Calculated properties

[r2SCAN] Sc2PdZn16 (R3m): reflectance dip wavelength = 520 nm, reflectance at the dip = 53 %
[r2SCAN shifted to the HSE06 gap] orthorhombic TlCe2CuS4 (Cmcm): theoretical offset of the absorption onset above the band gap = 0.80 eV, optical absorption edge at 10 μm⁻¹ (direct transitions only) = 4.09 eV, optical absorption coefficient for vertical transitions at a wavelength of 589 nm = 0.00 per μm, theoretical maximum power conversion efficiency of a 0.5 μm thick solar cell from direct absorption = 10.3 %